Computed values

Task: estimate the DFT-r2SCAN result for an O atom (bonded to 1 In and 3 Zn; to 2 In and 2 Zn without the defect; 2.95 Å from the defect) at interstitial H (charge -1; as H on metal; nearest metals Zn at 1.7 Å, Zn at 1.8 Å, Ga at 3.3 Å, In at 3.5 Å and In at 3.6 Å) in a-InGaZnO$_{4}$ at a low density of 5.24 g/cm³ (remark: such values missed their lab check; a learned potential made the glass; usually not the lowest form at this charge; includes a lasting rearrangement of the glass).
Answer: C_Q(¹⁷O) 3.13 MHz and asymmetry η$_{Q}$ of the quadrupole coupling tensor 0.89

Task: estimate the ωB97M-V//r2SCAN+rVV10 result for the reaction Ru(tmm)(CO)3 → Ru(tmm)(CO)2* + CO (Ru(tmm)(CO)3 = tricarbonyl(trimethylenemethane)ruthenium) at a full inhibitor layer of 2,2,6,6-tetramethyl-3,5-heptanedione (enol) (bound by Hthd + OH* → C11H19O2* + H2O; 1.4 per nm²), less one molecule per cell, on amorphous SiO$_{2}$ surface with an OH density of 4.1 nm⁻² (1.45 nm² cell) (remark: not checked against measurements; one patch of a glass that a learned potential made; the slab has a lower form).
Answer: energy change of reaction from isolated reactants to adsorbed products 0.24 eV and overall energy change of reaction from isolated reactants to isolated products 0.52 eV